Simulation summary

crystal & symmetry & functional & remark & ΔE$_f$ [eV atom⁻¹] \\
\hline
ordered Mg$_{0.625}$Cd$_{0.375}$S & No. 35 & TPSS & doubtful: it includes the strain energy of another functional's geometry & -1.2 \\
ordered Hf$_{0.75}$Ti$_{0.25}$O$_2$ & No. 215 & GGA-PBEsol & - & -3.5 \\
Pb2Ge3Si7 & Cm & DFT-LDA & - & 0.2 \\
Sn$_2$InAg$_9$ & No. 187 & PET-OMAD-S (machine-learned potential) & - & 0.1 \\
ordered Ta$_{0.5}$Nb$_{0.5}$O$_2$ & No. 65 & GGA-PBE & doubtful: it includes the strain energy of another functional's geometry & -2.6 \\
InCuAg$_2$ & No. 25 & GGA-PBEsol & - & 0.0 \\
Mg2MnB6 & C2/m & MACE-MPA-0 (machine-learned potential) & - & -0.2 \\
ordered Ga$_{0.125}$Al$_{0.875}$ & No. 166 & DFT-LDA & - & 0.0 \\
Ta3NiC4 & Immm & GGA-PBEsol & - & -0.2 \\
Cs2Mn3CoF12 & R-3m & PBE+U & - & -2.9 \\
Ag$_4$FCl$_3$ & No. 123 & SevenNet-0 (machine-learned potential) & - & -0.6 \\
Mn$_2$PCl & No. 166 & GGA-PBE & - & -0.4 \\
Pt5AgCu3Al3 & P2/m & MACE-MPA-0 (machine-learned potential) & - & -0.6 \\
MoWS$_2$Te$_2$ & No. 187 & GGA-PBE & doubtful: it includes the strain energy of another functional's geometry & -0.5 \\
TaBiO$_4$ & No. 88 & GGA-PBE & - & -2.2 \\
Zr$_2$SnBaO$_6$ & No. 38 & SevenNet-l3i5 (machine-learned potential) & - & -2.8 \\